We ran r2SCAN+rVV10 on Pd$_3$Ga in P6$_3$/mmc (cell parameters taken from Pd$_3$Al) and found that its theoretical band-gap energy is 0.00 eV.

When SrNa2S2 in P-3m1 is calculated with DFT (r2SCAN), the mean atomic volume is 24.6 Å³ per atom.

We ran DFT (r2SCAN) on MgTi$_3$Ru$_4$ in R$\bar{3}$m (+2% (0001) biaxial strain) and found that its a is 4.436 angstrom, its unit cell dimension c is 20.71 angstrom, its D$_{calc}$ is 8.075 g/cc, its average nearest-neighbor distance is 2.570 angstrom, its shortest bond length from Ru to its first coordination sphere is 2.509 angstrom and its distance from Ru to its farthest first-shell neighbor is 3.074 angstrom.

When HfN in P$\bar{6}$2m (-3% (0001) biaxial strain) is calculated with DFT-PBEsol (remark: doubtful: the average over energy may be far from the value at the Fermi level itself, and can even change the other way), the electronic density of states near the Fermi level (within about 0.2 eV) is 0.502 states/eV per atom.

When Cu$_4$Zn$_5$ in I4/mmm is calculated with PET-MAD-S 1.6 (machine-learned potential) (remark: doubtful: it relaxed to a cell whose proportions differ from the given one's by over 8%; without LO-TO splitting), the highest phonon wavenumber at q = 0 (without LO–TO splitting) is 207 cm^-1.

We ran hybrid DFT (HSE06) on SrSc2HfO6 in R-3 and found that its theoretical band-gap energy is 6.09 eV.

We ran hybrid DFT (HSE06) on LiZrIrSn in P4$_2$/mmc and found that its theoretical band-gap energy is 0.00 eV.

When NaHSe in P2$_1$/m is calculated with DFT-PBEsol, the mean atomic volume is 18.8 Å³ per atom.

When NaAuTe$_2$ in C2/m (+2% biaxial (001) strain at constant perpendicular cell length) is calculated with SOGGA, the electronic density of states near the Fermi level (within about 0.2 eV) is 0.188 states/eV per atom, the average band velocity magnitude at E$_F$ is 8.145 10⁵ m/s, the E$_{strained}$ − E$_{unstrained}$ is 5.812 meV/atom and the average in-plane stress (tensile positive) is 1.503 GPa.

When NpP in P$\bar{6}$m2 is calculated with DFT-PBEsol, the electronic density of states near the Fermi level (within about 0.2 eV) is 2.644 states/eV per atom, the average band velocity magnitude at E$_F$ is 1.097 10⁵ m/s, the spin polarization around the Fermi energy is 90.86 %, the Voigt–Reuss–Hill shear modulus is 28.66 GPa, the VRH Young's modulus is 77.58 GPa and the maximum spin magnetic moment on a single atom is 3.297 Bohr magnetons. In the lab, NpP (NaCl type, Fm-3m) shows an ordered moment of 1.8 μB (for Np, smaller of two moments in 3+3- structure).

When MAX-phase Mo$_2$GaC (-0.75% strain applied along the [11$\bar{2}$0] axis) is calculated with PET-MAD-S 1.6 (machine-learned potential), the mean atomic volume is 13.2 Å³ per atom.

We ran DFT-PBEsol on LiCu$_2$TaSeS$_3$ in C2 and found that its formation enthalpy is -0.77 eV atom⁻¹.